DFT results

Crystal & Space group & Method & Result \\
\hline
orthorhombic Cd2MgSe3 & Immm, No. 71 & LDA & calculated band gap 0.00 eV \\
Ca2AgAuAs2 & Amm2 & GGA-PBEsol & energy relative to the P-6m2 order 2.049 meV/atom \\